{"formula": "ferroelectric o-phase (Pca21) Hf0.5Zr0.5O2 (001) layer between two grounded W (110) contacts", "case": "8 cation planes thick, ordered alloy, bcc W strained to fit the film, abrupt single-domain model, polarization counted from cubic fluorite, with Sc in place of all the outermost cations and 1/2 O removed for each outermost cation at its top interface, polarized away from the top interface, planes counted from the interface that the polarization points away from", "xc": "r2SCAN+rVV10", "remark": "not checked against measurements", "layer-projected DOS at the Fermi energy, cation layer 1 [per eV per cation]": 0.056, "layer-projected DOS at the Fermi energy, cation layer 2 [per eV per cation]": 0.0030, "layer-projected DOS at the Fermi energy, cation layer 3 [per eV per cation]": 0.00027, "layer-projected DOS at the Fermi energy, cation layer 4 [per eV per cation]": 2.4e-05, "layer-projected DOS at the Fermi energy, cation layer 5 [per eV per cation]": 5.1e-05, "layer-projected DOS at the Fermi energy, cation layer 6 [per eV per cation]": 0.00062}
{"formula": "ferroelectric o-phase (Pca21) HfO2 (001) layer between two grounded W (110) contacts", "case": "8 cation planes thick, bcc W strained to fit the film, abrupt single-domain model, polarization counted from cubic fluorite, polarized from bottom to top, with one O moved from the film's outermost layer into the electrode at the top interface, one per 79 Å², neutral cell, planes counted from the interface that the polarization points away from", "xc": "r2SCAN+rVV10", "remark": "not checked against measurements", "layer-projected DOS at the Fermi energy, cation layer 1 [per eV per cation]": 0.093, "layer-projected DOS at the Fermi energy, cation layer 2 [per eV per cation]": 0.0049, "layer-projected DOS at the Fermi energy, cation layer 3 [per eV per cation]": 0.00025, "layer-projected DOS at the Fermi energy, cation layer 4 [per eV per cation]": 1.8e-05, "layer-projected DOS at the Fermi energy, cation layer 5 [per eV per cation]": 4.4e-05, "layer-projected DOS at the Fermi energy, cation layer 6 [per eV per cation]": 0.00067}
{"formula": "a shorted capacitor of polar (Pca21) Hf0.5Zr0.5O2 (111) between Pt(111) electrodes", "case": "6 cation planes thick, ordered alloy, fcc Pt strained to fit the film, abrupt single-domain model, polarization counted from cubic fluorite, with 1/2 O added and 1/2 H added for each outermost cation at its top interface, polarized away from the top interface, planes counted from the interface that the polarization points away from", "xc": "r2SCAN+rVV10", "remark": "not checked against measurements; an electrode reconstructed", "layer-projected DOS at the Fermi energy, cation layer 1 [per eV per cation]": 0.013, "layer-projected DOS at the Fermi energy, cation layer 2 [per eV per cation]": 0.00074, "layer-projected DOS at the Fermi energy, cation layer 3 [per eV per cation]": 5.1e-05, "layer-projected DOS at the Fermi energy, cation layer 4 [per eV per cation]": 0.00014, "layer-projected DOS at the Fermi energy, cation layer 5 [per eV per cation]": 0.0027, "layer-projected DOS at the Fermi energy, cation layer 6 [per eV per cation]": 0.044}